First-principles data

monoclinic Mg2Pd3O8 in C2/m was studied in r2SCAN, where its highest polar longitudinal frequency equals 710 cm-1.